Computed values

cluster of 5 W atoms on Rh(111), lowest heaped or upright form | DFT (PBEsol) | closest W···W contact within the cluster: 2.42 Å | closest contact with a surface Rh atom: 2.43 Å | overall charge state of the cluster from Bader charge analysis: 1.84 e | Hirshfeld-partitioned net spin moment on the supported cluster: 0.0 μB | adhesion energy of the cluster to the support, without cluster relaxation energy (positive = attractive): 16.23 eV
AlN (No. 186), ordered alloy formed by replacing 1 out of every 8 Al atoms with Cd, wurtzite structure, neutral Al7CdN8 cell of symmetry P3m1, in tension along [0001], other stresses relaxed | r2SCAN meta-GGA | μ_tot (per 16-atom cell, 0% tensile strain): 1 μB | μ_tot (per 16-atom cell, 1% tensile strain): 1 μB | μ_tot (per 16-atom cell, 2.5% tensile strain): 1 μB | μ_tot (per 16-atom cell, 5% tensile strain): 1 μB | μ_tot (per 16-atom cell, 7.5% tensile strain): 1 μB | μ_tot (per 16-atom cell, 10% tensile strain): 1 μB
gaseous SiFBr2I, name: dibromofluoroiodosilane | CCSD(T)//ωB97X-D3(BJ) | vertical IP: 10.18 eV | adiabatic ionisation energy: 9.94 eV
HNMe2 adsorbed on bare α-Al2O3(0001), coverage 0.73 per nm², intact | RPA@PBEsol//r²SCAN+rVV10 | E_slab+ads − E_slab − E_ads,free: -2.06 eV
In₂Mg₅ (No. 72), r2SCAN structure, axes c < a < b | HSE06 + Boltzmann transport with a constant mean free path (remark: the same calculation in r2SCAN missed its lab check) | 295 K ordinary Hall coeff. (low field, B along a, − for electrons, + for holes): -1.77 ×10⁻¹⁰ m³/C | ordinary Hall coefficient R0 at 295 K in a weak field parallel to b (negative for electron-like carriers): -0.702 ×10⁻¹⁰ m³/C | low-field ordinary RH (295 K, H ∥ c): 0.107 ×10⁻¹⁰ m³/C | direction-averaged ordinary low-field Hall coefficient RH at 295 K (negative for electrons): -0.790 ×10⁻¹⁰ m³/C
half-reaction [SnF(OH)₄(H₂O)]⁻(aq) + 2 H⁺(aq) + 2 e⁻ → [SnF(OH)₂]⁻(aq) + 3 H₂O | ωB97M-V/SMD//B3LYP-D4 with no outer waters (remark: this method missed its lab check; the method's mean absolute error on like measurements is 0.49 V) | standard-state reduction potential referenced to SHE: 0.26 V
hydroxylated monoclinic ZrO2(-111), with 4.5 bridging OH per nm², tetrakis(ethylmethylamido)hafnium adsorbed, 1.33 nm² cell, gas at 10 Pa | transition-state theory on r²SCAN+rVV10 (remark: not checked against measurements; includes a rearrangement of the surface) | log10 of the fractional coverage of physisorbed or chemisorbed intact molecules in equilibrium with the gas at 250 °C, not counting reactions: -0.2
baddeleyite-type HfO₂, Ir_Hf defect, net spin 0 μB at charge +1 and 1 μB at charge 0 | HSE06 hybrid DFT (remark: the spin is unsure; a lower electronic state was found; the host also self-traps holes; such barriers missed their lab check, and real ones can be far lower) | classical barrier to hole trapping by the defect in charge state 0, from configuration-coordinate curves: 0.04 eV | ΔEb for h⁺ capture (Marcus), initial charge state 0: 0.01 eV